Task: estimate the r2SCAN-D4/SMD//B3LYP-D4 result for Si-Si oxidation in the SiH2(SiH3)-SiH3 silicon cluster model by H2O2(aq) (stepwise oxidation mechanism, +1 explicit H2O, 1 M etchant) (remark: this method missed its lab check).
Answer: activation free energy at 25 °C (largest rise from the reactants or any earlier minimum) 132.7 kJ mol⁻¹ and log10 k (Eyring, per bond, k in s⁻¹, 25 °C, 1 M etchant) -10.5

Q: What does optB88-vdW//rev-vdW-DF2 give for the surface reaction CH2CH(CH)O_ads → CHCH(CH)O_ads + H_ads on single-crystal Rh(100) (remark: not checked against measurements)?
A: The energy change of the surface reaction, each species adsorbed on its own is 0.18 eV.

Task: estimate the PBEsol ΔSCF on r2SCAN+rVV10 geometries result for a Cl atom (in CH3Cl2Si; bonded to Si; accepting an H bond from O) of reacted SiMeCl3 (split into CH3Cl2Si (on Hf and O) and Cl (on Hf)) on hydroxylated monoclinic HfO2 (-111) facet with 2.3 terminal OH and 2.3 μ-OH groups per nm² (0.76 nm⁻² coverage) (remark: its lab check passed, but had no case like this; other products may be lower).
Answer: BE(Cl 2p3/2) relative to E_vac of the surface prior to adsorption (single-line experimental calibration) 205.15 eV

Q: What does DD-PBE0 on HSE06 geometries give for a complex of gallium replacing hafnium and titanium replacing hafnium (Ga_Hf–Ti_Hf) in HfZrO4 (Pc, monoclinic) (polar orthorhombic phase, Hf and Zr in alternate (001) planes, charge 0, spin 1/2, about C1 symmetry, nucleus: Zr with 7 O at 2.03 to 2.25 Å, 2.18 Å from the atom with the most spin) (remark: hardly checked against measurements for such a metal; a lower, rearranged state exists; the isotropic part is numerically unsure by about 3 MHz; the isotropic part lacks core polarization)?
A: The isotropic ⁹¹Zr HFCC is 5.09 MHz.

Q: What does harmonic transition-state theory on RPBE//rev-vdW-DF2 give for the reaction Si2H6* → 2 SiH3* on Si-terminated CoSi2(111) precovered with 9.9 Cl per nm² (1.12 nm² cell) (remark: the surface itself rearranges; the layer has a lower arrangement that the search missed; the layer rearranges into a higher form than its reference, and a lower one may exist; may include a further rebuilding of the surface; no saddle, and the path may rise further; the reactant is unbound in this method, so this means little)?
A: The base-10 logarithm of the forward reaction rate constant in s⁻¹ at 200 °C is -38.1, the base-10 logarithm of the forward reaction rate constant in s⁻¹ at 300 °C is -29.1 and the base-10 logarithm of the forward reaction rate constant in s⁻¹ at 400 °C is -22.8.

Q: What does r2SCAN give for diffusion of the pair of substitutional S and a vacancy on Ni sites along the Σ7 (321)[-111] symmetric tilt grain boundary in CsCl-type NiAl (remark: not checked against measurements)?
A: The migration energy along [-111] is 1.94 eV, the migration energy along [1-45] is 2.25 eV, the lowest-direction migration energy relative to bulk is -0.94 eV and the migration barrier in the easiest direction minus the bulk's, plus the segregation energy is -2.66 eV.

Q: What does ωB97X-D3(BJ) give for gaseous Nb(iPr)Cl4⁻ (doublet, anion of: tetrachloro(isopropyl)niobium)?
A: The zero-point vibrational energy is 2.658 eV.

Q: What does TASK give for a V_O–NH complex near the o-Hf0.5Zr0.5O2(100)/a-Al2O3 interface (0.7 Å deep in a-Al2O3, measured from interface 1) (remark: one site in one model; shallow levels aren't counted)?
A: The stable charge state with the Fermi level at the VBM of orthorhombic Hf0.5Zr0.5O2 is 2 e and the stable charge q for EF at the CBM of orthorhombic Hf0.5Zr0.5O2 is 0.00 e.

Task: estimate the rev-vdW-DF2 result for an ordered monolayer of the thiol C8H18S (R-SH → RS* + H*, R = octyl, H* on a surface anion) on bare rutile GeO2(110) (2.8 molecules per nm², 1 per cell) (remark: this kind of calculation missed its lab check; sensitive to the slab's thickness).
Answer: SAM thickness (uncoated surface's top atom to molecules' top atom, H atoms excluded) 6.7 angstrom

Q: What does r2SCAN give for an O atom (bonded to 2 Ga and 2 Zn; 3.53 Å from the defect) at interstitial H (charge -1; as a hydroxyl; nearest metals Zn at 2.5 Å, Ga at 2.5 Å, Ga at 2.6 Å, Ga at 2.6 Å and Ga at 2.8 Å) in amorphous ternary oxide containing gallium and zinc in a mole ratio of 5 to 1 (remark: not checked against measurements; a learned potential made the glass; metals trap two of the electrons; without the cell's charged background, about 0.2 eV higher per unit of positive charge; with the core hole its sign may differ)?
A: The initial-state O 1s binding energy relative to the average for oxygen in the defect-free film is -0.34 eV and the O 1s BE shift (initial state only, same atom, defective minus pristine) is -0.54 eV.

Q: What does r2SCAN on HSE06 geometries give for a complex of substitutional zinc and a chromium interstitial (Zn_Si–Cr_i) in Si (S = 3/2 center, net charge +1, symmetry ~C3v) (remark: may be spin-contaminated)?
A: The total spin population on the Cr atoms is 3.31 electrons, the total spin population on the Si atoms is -0.20 electrons and the total spin population on the Zn atoms is -0.11 electrons.

Task: estimate the PBEsol on HSE06 geometries result for a complex of arsenic replacing nitrogen and magnesium replacing gallium (As_N–Mg_Ga) in GaN (charge 0, spin 1/2, about C3v symmetry, nucleus: Mg with 4 N at 1.99 to 2.46 Å and 1 As at 2.52 Å, part of the defect, 2.52 Å from the atom with the most spin).
Answer: ²⁵Mg nuclear quadrupole coupling constant 19.6 MHz and Voronoi spin population of the atom 0.049 electrons